First-principles data

aqueous cleavage of the Si-Si bond of SiH2(NH2)-SiH3 (a cluster model of silicon-rich nitride) by water, 3 further explicit waters, in pure water, associative path
functional: r²SCAN-D4/SMD//B3LYP-D4
remark: this method missed its lab check
Gibbs energy of the reactant complex relative to the separated reactants (25 °C): 13.1 kJ/mol
Gibbs energy of the first transition state relative to the separated reactants (Si-O forms and 4 H transfers, 25 °C): 59.8 kJ/mol
Gibbs energy of the first intermediate relative to the separated reactants (adduct, 25 °C): -10.3 kJ/mol
Gibbs energy of the second transition state relative to the separated reactants (Si-Si breaks, 25 °C): 57.8 kJ/mol
Gibbs energy of the second intermediate relative to the separated reactants (with the bond broken and a new group on the center, 25 °C): 44.1 kJ/mol
Gibbs energy of the product complex relative to the separated reactants (25 °C): -104.6 kJ/mol

monoclinic HfO₂, Cu–N complex (Cuᵢ–N_O), charge +1, spin 1/2, on the O site with 3 Hf at a mean 2.08 Å, about C1 symmetry
functional: HSE06 hybrid DFT
net spin on all the Cu atoms: 0.58 electrons
net spin on all the Hf atoms: 0.00 electrons
net spin on all the N atoms: 0.14 electrons
net spin on all the O atoms: 0.28 electrons

transition state of the gas-phase abstraction Rh(cod)Cp + F → Rh(cyclo[CH2CH2CHCHCH2CHCHCH])Cp + HF, doublet path; cod: 1,5-cyclooctadiene
functional: ωB97X-D3(BJ)
C-H distance (breaking bond): 1.30 Å
C-H Mayer bond order (breaking bond): 0.57
F-H distance (forming bond): 1.25 Å
F-H Mayer bond order (forming bond): 0.37

TiSi (space group Pnma), Cd migration by the vacancy mechanism, on Si's site, paired with a vacancy of Si, axes b < c < a
functional: optB86b-vdW on r²SCAN geometries
remark: not checked against measurements; an upper bound; activation energies built on it missed their lab check
migration barrier (along [100]): 2.97 eV
upper bound on the migration barrier (in all three dimensions): 3.29 eV
top of the highest hop in which the guest moves (above the lowest guest-vacancy pair): 2.48 eV

amorphous mixed oxide of indium, gallium and zinc in the atomic proportions 1:4:1, In atom (bonded to 5 O; 2.52 Å from the defect) at interstitial H (charge +1; as a hydroxyl; nearest metals Ga at 2.3 Å, In at 2.5 Å, In at 2.5 Å, Ga at 2.6 Å and Ga at 2.8 Å)
functional: LAK on r²SCAN geometries
remark: such values missed their lab check, which had only other elements; a learned potential made the glass
quadrupole coupling C_Q of ¹¹⁵In: 204 MHz

the reaction SiHCl3* → SiHCl2* + Cl* on Ru/Si-terminated CsCl-type RuSi(110) precovered with 2.1 tmm per nm², 0.97 nm² cell, tmm: trimethylenemethane
functional: harmonic transition-state theory on r²SCAN+rVV10//rev-vdW-DF2
remark: the same calculation in rev-vdW-DF2 missed its lab check on clean surfaces' barriers
log10 of the backward rate constant in s⁻¹ (300 °C, per site at unit coverages): -4.7
log10 of the reaction probability per collision from the gas (300 °C, if the layer doesn't block it): -5.5

VN (space group P-6m2, no. 187), Ga interstitial (Gaᵢ)
functional: r2SCAN meta-GGA
Bader charge of Ga: 0.57 e
magnetic moment of Ga: 0 μB
relaxation volume: 18.0 Å³
shortest Ga-N distance: 1.79 Å
shortest Ga-V distance: 2.23 Å

bare GaP(110), etch step *GaBr2 + Br2(g) → *GaBr2-Br + Br (on 1 P), where Br is shared with Ga (Br2 splitting its Br-Br bond; once the site has reacted with 2 Br2), 1.25 nm² cell
functional: r²SCAN+rVV10
remark: not checked against measurements; a barrierless path may exist; a higher saddle may lie on the way; a lower path may exist; the molecule first splits at other atoms; the saddle covers only a later part of the step
activation barrier (from the start of the path): 0.25 eV
transition-state energy (relative to the separated reactants): -2.75 eV

aqueous wet-etch step in which HF breaks the Si-Br bond of Si(SiH₃)₃-Br (a cluster model for silicon previously etched with a halogen), 3 further explicit waters, etchant at 1 mol/L, associative path
functional: LC-ωPBE-D3(BJ)/SMD//B3LYP-D4
remark: this method missed its lab check; no saddle was found, so a constrained structure stands in for it
Gibbs energy of the second transition state relative to the separated reactants (Si-Br breaks, 25 °C): 4.6 kJ/mol

TS1 for Hf-O cleavage of Hf(OH)F₂-OHf(OH)₃ (HfO₂ cluster model) by HF + H₃O⁺ in aqueous solution, 3 further explicit waters, etchant at 1 mol/L, its parts already together, a path on which the metal first binds the new group; at this point: Hf-F forms
functional: ωB97M-V/SMD//B3LYP-D4
remark: a structure keeps a stray imaginary mode
Hf-O Wiberg bond order (bond to the leaving group): 0.92
intrinsic atomic orbital charge on the central Hf: 1.82 e
intrinsic atomic orbital charge on the leaving O: -0.81 e
Hf-F Wiberg bond order (forming bond): 0.12

first TS of the aqueous Ge(OH)₃-OGe(OH)₃ + H₃PO₄ reaction (Ge-O bond breaking, cluster model of GeO₂), no further explicit waters, etchant at 1 mol/L, associative path; at this point: Ge-O forms and H transfer
functional: ωB97M-V/SMD//B3LYP-D4
Ge-O Wiberg bond order (bond to the leaving group): 0.55
intrinsic atomic orbital charge on the central Ge: 1.75 e
intrinsic atomic orbital charge on the leaving O: -0.82 e
Ge-O Wiberg bond order (forming bond): 0.41

InGaZnO₄ (amorphous, surface OH: 6.9 nm⁻²), band of the In-O stretch of O bonded to Al, Ga and In (mixed with the bend of OH bonded to Al and In; one mode per cell) at the reacting site before the step O-H* + O-AlMe2* → (O)2AlMe* + CH4 (earlier: AlMe3 monomer binds at O-H and loses Me as CH4), 1.2 nm² cell
functional: rev-vdW-DF2
remark: one small patch, and a learned potential made the glass
mean length of the stretching bonds: 2.140 Å

amorphous In-Ga-Zn oxide (In:Ga:Zn = 1:3:6), O atom (bonded to 3 In and 1 Zn; 3.44 Å from the defect) at interstitial H (charge +1; as a hydroxyl; nearest metals Ga at 2.5 Å, Zn at 2.6 Å, In at 3.0 Å, Zn at 3.0 Å and Zn at 3.1 Å)
functional: r2SCAN meta-GGA
remark: not checked against measurements; a learned potential made the glass; without the cell's charged background, about 0.2 eV higher per unit of positive charge; with the core hole its sign may differ
initial-state O 1s binding-energy shift (relative to its element's mean in the defect-free film): -0.40 eV
initial-state O 1s binding-energy shift (relative to the same atom without the defect): 0.13 eV

Zr(NEtMe)4 adsorbed on Si(100)-(2×1), with one NH2 and one H on each dimer, and every NH2 on the same side of the row, coverage 0.42 per nm², intact
functional: HSE06-D3//r²SCAN+rVV10
remark: not checked against measurements
adsorption energy (negative if bound): -0.99 eV

amorphous LaAlO₃ with one added Sn atom, Fermi level at mid-gap
functional: PBEsol on r²SCAN geometries
remark: not checked against measurements; a learned potential made the glass
most stable charge state: 2 e

MoCl dissociation (MoCl* → Mo* + Cl*) on Mo₃Si(110), Si terminated, at an Si precoverage of 5.9 per nm², 1.35 nm² cell
functional: RPBE//rev-vdW-DF2
remark: the surface itself rearranges; the products may have a lower form, or attract; the top lies below the separated reactants or products
reverse activation barrier from the separately adsorbed products: -0.15 eV

transition state for protolytic elimination of HI from TaI₅ + HN(CH₃)₂ to form Ta(N(CH₃)₂)I4 in the gas phase, singlet path, step 1 of 2
functional: ωB97X-D3(BJ)
H-I distance (bond that the reaction forms): 2.24 Å
H-I Mayer bond order (bond that the reaction forms): 0.42

Ti diffusion along the fcc-Rh (001) Σ5 twist grain boundary
functional: RPBE
remark: the same calculation in r2SCAN missed its lab check
migration barrier of the pair of substitutional Ti and a vacancy on Rh sites (along [310]): 0.64 eV
migration barrier of the pair of substitutional Ti and a vacancy on Rh sites (along [-130]): 0.65 eV

outward diffusion of H at the Si-terminated hexagonal MoSi2(10-11) surface, 1.4 H atoms/nm², from its most stable site up to 2.15 Å deep to that on the surface, no tunneling
functional: rev-vdW-DF2 + harmonic transition-state theory
remark: not checked against measurements; almost no barrier, so only a formal rate
log10 of the rate constant in s⁻¹ (200 °C): 13.0
log10 of the rate constant in s⁻¹ (300 °C): 13.1
log10 of the rate constant in s⁻¹ (400 °C): 13.1

Ru substituting for Al at the Σ5 (210)[001] symmetric tilt grain boundary in NiAl with the CsCl structure, most stable site, one solute atom per 0.73 nm²
functional: r2SCAN meta-GGA
shortest Ru-Al distance from the solute: 2.60 Å
shortest Ru-Ni distance from the solute: 2.61 Å
Bader charge of the Ru solute: -1.67 e
Hirshfeld magnetic moment of the Ru solute: 0.00 μB
Voronoi volume of the Ru solute: 13.7 Å³

hexagonal La2O3 (space group P-3m1), Al on La's site next to Ge on La's site, charge -3, at a 4-fold site of O, C1 symmetry, local vibrational mode: the 2nd highest of 4, mainly a stretch of O-Al
functional: r2SCAN meta-GGA
remark: its lab check passed, but had no case like this
harmonic wavenumber: 681 cm-1
harmonic wavenumber (¹⁸O in place of ¹⁶O at an O 1.79 Å from the defect's Al): 657 cm-1

amorphous Zn₂SiO₄ with one added Ga atom, charge +1, Fermi level at mid-gap, mean over cells' lowest sites
functional: HSE06 on r²SCAN geometries
remark: not checked against measurements; a learned potential made the glass
solution energy (against a free Ga atom): -3.53 eV

amorphous mixed oxide of indium, gallium and zinc in the atomic proportions 1:1:4, O atom (bonded to 2 In, 1 Ga and 1 Zn; 3.54 Å from the defect) at an O vacancy with one H 4.2 Å away (charge -1; as H on metal; the missing O was bonded to 1 In and 3 Zn; the metals nearest to the vacant site are Ga at 1.5 Å, In at 1.8 Å, Zn at 2.5 Å, Zn at 2.6 Å and Zn at 3.3 Å)
functional: r2SCAN meta-GGA
remark: such values missed their lab check; a learned potential made the glass; metals trap two of the electrons, and in HSE06 such forms are almost never as stable as charge +1
quadrupole coupling C_Q of ¹⁷O: 2.70 MHz
field-gradient asymmetry η: 0.71

tetragonal SrTiO3 (space group I4/mcm), Al on Ti's site next to interstitial H, charge +1, spin 1/2, about C1 symmetry, nucleus: Sr with 1 H at 2.44 Å and 11 O at 2.54 to 2.87 Å, 2.85 Å from the atom with the most spin
functional: DD-PBE0 on HSE06 geometries
remark: some of the distortion may be the host's own; the sign means little, as η is near 1
quadrupole coupling eQVzz/h of ⁸⁷Sr: 12.9 MHz

breaking of the Ga-N bond in a cluster model of GaN, GaCl₂(H₂O)-NH₂, on reaction with H₃PO₄ in the aqueous phase, 3 further explicit waters, etchant at 1 mol/L, a path on which the metal first binds the new group
functional: ωB97M-V/SMD//B3LYP-D4
remark: this method missed its lab check; the metal has fewer neighbors than in many solids, so may react far more easily than its film; the metal may hold too few waters; ωB97M-V's barriers on metals are below measured ones
gas-phase electronic part of the Gibbs energy barrier at 25 °C: 6.8 kJ/mol
continuum solvation part of the Gibbs energy barrier at 25 °C: 63.7 kJ/mol
zero-point part of the Gibbs energy barrier at 25 °C: -16.1 kJ/mol
thermal enthalpy part of the Gibbs energy barrier at 25 °C: 1.1 kJ/mol
entropic (-TΔS) part of the Gibbs energy barrier at 25 °C: -5.0 kJ/mol

gaseous Mo(CO)4(py)⁻, doublet, anion of: tetracarbonyl(pyridine)molybdenum
functional: ωB97X-D3(BJ)
highest Hirshfeld spin population on one carbonyl ligand: 0.24
Hirshfeld spin population on the pyridine ligand: 0.15

ordered AlSb₀.₅As₀.₅ (space group P-4m2, no. 115), Ru atom occupying an Al lattice site (Ru_Al), an ordered alloy
functional: HSE06 hybrid DFT
remark: spin-orbit coupling matters here, and is left out; less sure for a partly filled d or f shell
transition level above valence band (+1/0): 0.37 eV
transition level below conduction band (+1/0): 0.97 eV
transition level above valence band (0/-1): 1.05 eV
transition level below conduction band (0/-1): 0.29 eV

amorphous Ga-Zn oxide (Ga:Zn = 1:5), O atom (bonded to 1 Ga and 3 Zn; 3.15 Å from the defect) at an O vacancy (charge 0; the missing O was bonded to 4 Zn; nearest metals Zn at 1.6 Å, Zn at 1.7 Å, Zn at 1.9 Å, Zn at 2.4 Å and Zn at 3.1 Å)
functional: LAK on r²SCAN geometries
remark: such values missed their lab check; a learned potential made the glass; the sign means little, as η is near 1
quadrupole coupling C_Q of ¹⁷O: -2.27 MHz

β-Si₃N₄(10-10) slab capped with 4.5 NH₂/nm² and 4.5 NH/nm², etch step (*N)Si(OH)3 + H2O(g) → *NH + Si(OH)4(g) (H2O breaking the last Si-N back bond; once the site has reacted with 2 H2O; the site also has a dative bond to *NH2), 1.32 nm² cell
functional: HSE06-D3(BJ)//r²SCAN+rVV10 with a CCSD(T) cluster correction
remark: not checked against measurements
adsorption energy before reaction (negative if bound): -0.68 eV
reaction energy (from the separated reactants to the separated products): -0.14 eV
reaction energy (from the separated reactants to the adsorbed products, before desorption): -1.55 eV
desorption energy of the gaseous product: 1.41 eV

Zn2SnO4 (P4122) with Ga on 12.5% of the Zn sites (3.1×10²¹ cm⁻³), periodic array of neutral dopants, site beside 6 O, at the undoped r2SCAN lattice, site symmetry 2, no spin-orbit coupling
functional: r2SCAN meta-GGA
remark: the same calculation in HSE06 missed its lab check; another form is close in energy, and other methods may prefer it
optical effective mass of the electrons: 0.594 m_e
unscreened plasma energy: 2.68 eV

the gas-phase protolysis GeH3F + HF → GeH2F2 + H2
functional: CCSD(T)//ωB97X-D3(BJ)
remark: the same calculation in ωB97M-V missed its lab check on activation energies; its basis overbinds saddles with such heavy atoms, so the barrier is probably too low
activation enthalpy at 298 K (from separated reactants, singlet path): 137.5 kJ/mol

ZrO₂ (polar orthorhombic Pca2₁) doped with Al on 12.5% of the cation sublattice and charge-balanced by vacancies on 3.12% of O sites, (111) film at +2% biaxial strain, one quasi-random Zr28Al4O62 cell
functional: r²SCAN+rVV10
remark: the polar phase is strongly distorted
effective coordination number of Al: 5.0
mean bond length of Al: 1.884 Å
effective coordination number of Zr: 6.3
mean bond length of Zr: 2.135 Å
effective coordination number of O: 3.1
mean bond length of O: 2.093 Å